{"formula": "amorphous In-Ga-Zn-O (In:Ga:Zn = 10:1:1)", "case": "undefected host, quenched structure no. 5", "xc": "HSE06 ΔSCF on r2SCAN geometries", "remark": "such values missed their lab check; a learned potential made the glass", "change in the mean binding-energy difference O 1s less In 3d (relative to crystalline In2O3) [eV]": -0.14, "change in the mean binding-energy difference O 1s less Ga 2p (relative to crystalline β-Ga2O3) [eV]": -0.52, "change in the mean binding-energy difference O 1s less Zn 2p (relative to crystalline ZnO) [eV]": -0.40}
{"formula": "amorphous In-Ga-Zn-O (In:Ga:Zn = 1:1:4)", "case": "undefected host, quenched structure no. 5", "xc": "LAK ΔSCF on r2SCAN geometries", "remark": "such values missed their lab check; a learned potential made the glass", "change in the mean binding-energy difference O 1s less In 3d (relative to crystalline In2O3) [eV]": 0.16, "change in the mean binding-energy difference O 1s less Ga 2p (relative to crystalline β-Ga2O3) [eV]": -0.11, "change in the mean binding-energy difference O 1s less Zn 2p (relative to crystalline ZnO) [eV]": -0.28}